K2LuInO4 (P2/m) by r²SCAN+D3(BJ) => ε(0) 11